Calculated properties

the aqueous cleavage of the Si-O bond of Si(OH)3-OB(OH)3⁻ (a cluster model of borosilicate glass) by H3PO4 with H3O⁺, 3 further explicit waters, etchant at 1 mol/L, its parts already together, associative path; ωB97M-V/SMD//B3LYP-D4 (remark: this method missed its lab check); relative electronic energy of the pre-reactive complex (separated reactants set to zero): -120.7 kJ mol⁻¹; electronic energy change from the separated reactants to the first transition state (forming the Si-O bond): -71.9 kJ mol⁻¹; electronic energy of the first intermediate (adduct) relative to the separated reactants: -77.0 kJ mol⁻¹; TS2 electronic energy (H transfer, vs. free reactants): -65.3 kJ mol⁻¹; relative electronic energy of the second intermediate (adduct, separated reactants set to zero): -82.3 kJ mol⁻¹; electronic energy change from the separated reactants to transition state 3 (Si-O bond dissociation): -79.8 kJ mol⁻¹
α-quartz SiO2(0001) with 9.7 geminal silanols per nm², then modified (OH replaced by Cl: 9.7 per nm²), recoil ejection of SiCl3 from the surface, kick along the outward normal to the group SiCl3 as a whole, which has 1 Si-O bond to the surface and whose Si lies 1.94 Å below the highest atom, 1.44 nm² cell at 0 K; DFT (r2SCAN) (remark: not checked against measurements); unrelaxed removal energy of neutral SiCl₃ (all atoms fixed): 5.38 eV
aqueous cleavage of the Si-O bond of Si(CH=CH2)(CH3)2-OSiH3 (a cluster model of a silylated oxide or low-k film) by HF2⁻, associative pathway, 3 additional explicit waters, etchant concentration 1 mol/L; LC-ωPBE-D3(BJ)/SMD//B3LYP-D4 (remark: this method missed its lab check); Gibbs free energy barrier at 25 °C (largest rise from the reactants or any preceding minimum): 82.9 kJ mol⁻¹; log10 of the per-bond transition state theory rate in s⁻¹ at 25 °C in 1 M etchant: -1.7
amorphous In-Zn oxide (In:Zn = 1:2), O atom (bonded to 3 In and 1 Zn; 2.76 Å from the defect) at interstitial H (charge -1; as H on metal; nearest metals Zn at 1.6 Å, Zn at 1.8 Å, Zn at 2.5 Å, In at 2.9 Å and Zn at 3.3 Å); DFT (r2SCAN) (remark: not checked against measurements; a learned potential made the glass; usually not the lowest form at this charge; without the cell's charged background, about 0.2 eV higher per unit of positive charge; with the core hole its sign may differ); initial-state O 1s binding energy relative to the average for oxygen in the defect-free film: 0.08 eV; ΔEB(O 1s, initial state) with respect to the same site in the defect-free cell: 0.14 eV
interstitial hydrogen in amorphous indium tin oxide (In:Sn = 5:1), N = 155 atoms, sample 3; HISS + transition-state theory with r2SCAN prefactors (remark: a learned potential made the glass; the activation energy is too high, to judge by measurements on In-Ga-Zn oxides); activation energy of the defect's diffusivity at charge +1, 100 to 400 °C: 1.48 eV; log D0 (base 10, D0 in cm²/s) from the Arrhenius relation D = D0 exp(-Ea/kT), q = +1, 100 to 400 °C: -0.4
Co [P63/mmc], in shear on (11-22) along [11-2-3], other stresses relaxed; DFT (PBEsol) (remark: this method missed its lab check; the functionals may not fail in the same way); theoretical strength in shear τth (first local maximum of the Cauchy stress): 11.4 GPa; normalized ideal shear strength τ_max/G: 0.081
indium gallium oxide (amorphous, 1 In per 5 Ga), O atom (of a hydroxyl; neighbours Ga at 2.00 Å (which has 5 O), In at 2.23 Å (6 O), Ga at 2.26 Å (6 O); H at 0.981 Å; 0.98 Å from the defect) at interstitial H (charge +1; as a hydroxyl; nearest metals Ga at 2.4 Å, Ga at 2.6 Å, Ga at 2.7 Å, In at 2.8 Å and In at 2.9 Å); r2SCAN ΔSCF (remark: a learned potential made the glass; without the cell's charged background, about 0.2 eV higher per unit of positive charge); O 1s core-level binding energy shift relative to the O average in the defect-free film: 1.16 eV
reaction CH₃CHCH₂* → CH₂CHCH₂* + H* on Si-terminated IrSi(011) (axes b < a < c) precovered with 5.1 Cl per nm², cell cross-section 1.57 nm^2; optB88-vdW//rev-vdW-DF2 (remark: not checked against measurements); ΔE_rxn (species adsorbed separately): -0.03 eV
otherwise H-covered Ge(001)-2×1, reaction Br* + H* → HBr(g) (recombinative desorption) at facing atoms of two dimer rows (Ge-Br and Sn-H), 2.56 nm² cell; HSE06-D3(BJ)//r2SCAN+rVV10 (remark: r2SCAN+rVV10 missed its lab check on barriers; a spin crossing wasn't calculated; a state with two lone dangling bonds may have a lower, spin-polarized form; no saddle was found); activation energy Ea: 2.34 eV
distorted form of the adsorbate-free c-TaN(100) surface, surface Ta atom (bonded to 5 N, and to N of the adsorbate; 0.5 Å below the adsorbate-free surface's top heavy atom; one of 3 alike) beside intact adsorbed ZrCp(NMe2)3, areal coverage of 0.65 per square nanometer; r2SCAN+rVV10 (remark: the thin slab distorts; the surface is metastable, as it has a lower form); distance from Ta to its nearest bonded N neighbour: 2.20 Å; longest Ta-N bond distance: 2.32 Å; Ta(surface)-N(adsorbate) bond distance: 2.31 Å
GaN, Nᵢ-Fe_Ga complex, overall spin moment 4 μB when the defect charge is +2, 3 μB when it is +1; HISS + one-dimensional multiphonon theory with HSE06 coupling (remark: may be a broken-symmetry spin state; other routes probably dominate; such values missed their lab check badly, and real capture can be far faster); direct MPE hole capture cross section at 300 K (initial charge +1): 9.2e-20 cm²
rearranged form of bare monoclinic HfO2(001), then modified (O replaced by S: 11.4 per nm²), recoil ejection of S from the surface, kick along the outward normal to the S atom, which has 6 S-Hf bonds to the surface and lies 1.84 Å below the highest atom, 1.06 nm² cell at 0 K, one trajectory after a recoil of 10.09 eV; r2SCAN molecular dynamics; kinetic energy of the sulfur atom's motion normal to the surface at 72.79 fs into the trajectory: 0.92 eV; kinetic energy of the sulfur atom's motion normal to the surface at 96.79 fs into the trajectory: 0.47 eV; kinetic energy of the sulfur atom's motion normal to the surface at 129.79 fs into the trajectory: 0.28 eV; kinetic energy of the sulfur atom's motion normal to the surface at 171.79 fs into the trajectory: 0.20 eV